Simulation summary

Crystal & Symmetry & Theory & States at the Fermi level [per eV per atom] \\
\hline
YRhPtSi2 & I-4m2 & r²SCAN & 0.48 \\
YAgAu2 & Pmmn, No. 59 & r²SCAN & 0.40 \\
Ti2FeIr2CuAl2 & P-4m2 & r²SCAN & 0.47 \\
La3AuTe2 & C2/m, No. 12 & r2SCAN+rVV10 & 0.89 \\
Co3TeO8 & R-3m, No. 166 & r2SCAN+U+rVV10 & 0.039 \\
YCoGa & Pnma & r²SCAN & 0.59 \\
La5Si2B8 & P4/mbm, No. 127 & r²SCAN & 0.36 \\
SrAcPt2 & Amm2, No. 38 & r²SCAN & 0.46 \\
GdCoSi3 & I4mm, No. 107 & r²SCAN & 0.30 \\
BaGa2H2 & P-3m1, No. 164 & r²SCAN & 0.038 \\
Sn3Bi & P4/mmm & r2SCAN+rVV10 & 0.57 \\
Sr8Ag2P & C2/m & r2SCAN+rVV10 & 0.63 \\
Sr2Mg17 & R-3m, No. 166 & r²SCAN & 0.46 \\
Sc3Mg4Pd4 & Immm, No. 71 & r²SCAN & 0.55 \\
Y3Sb2Se & P-3m1, No. 164 & r2SCAN+rVV10 & 0.28 \\
La3Zn2Ga9 & Immm, No. 71 & r²SCAN & 0.31 \\
Na2Li3IrO6 & C2/m, No. 12 & r²SCAN & 0.34 \\
CaPd4Si2 & P4_2/mnm, No. 136 & r²SCAN & 0.51 \\
Sc4Ni2In5 & P2/m & r²SCAN & 0.55 \\
Cr2Rh3Ir3 & Pm & r²SCAN & 0.90 \\
BaRh2GaP & I4mm, No. 107 & r²SCAN & 0.21 \\
MgGaAl4 & Cmmm, No. 65 & r²SCAN & 0.35 \\
Mg3Ir2CuIn3 & P-62m, No. 189 & r²SCAN & 0.37 \\
SrYIr4 & F-43m, No. 216 & r²SCAN & 0.96 \\
ZrRhIrSn & F-43m & r²SCAN & 0.32 \\
BaNi3Si2 & C2/m, No. 12 & r²SCAN & 0.62 \\
Sc3Sb2Te & P6_3/mmc, No. 194 & r2SCAN+rVV10 & 0.37 \\
Hf2CuBi & P2_1/m, No. 11 & r²SCAN & 0.60 \\
La15Rh5Cd2 & R3m, No. 160 & r²SCAN & 0.96 \\
ordered Mg0.5Zn0.5Ag3 & P4/mmm, No. 123 & r²SCAN & 0.28 \\
MgCuAl3 & P2_1/m, No. 11 & r²SCAN & 0.31 \\
Cr5O8 & C2/m & r2SCAN+U & 0.42 \\